formula & space group & method & E$_{form}$ [eV atom⁻¹] \\
\hline
L10 NiCu & P4/mmm & MACE-MPA-0 (machine-learned potential) & 0.05 \\
CoPd$_{3}$Si$_{4}$ & Pm & PET-OMat-S (machine-learned potential) & -0.51 \\